Calculated properties

rhombohedral InGaScAlS6 in R3; r2SCAN; calculated electronic band gap: 1.64 eV
InScN2 in P3m1, on the lattice of InAlN2; HSE06; calculated electronic band gap: 2.98 eV
ScYAl2N4 in P2/m, -1.5% biaxial strain in the (010) plane; PBEsol; calculated electronic band gap: 0.49 eV
trigonal Mo2SSe2Te in P3m1, +1.5% equibiaxial strain in (0001); HSE06@PBE; calculated electronic band gap: 0.78 eV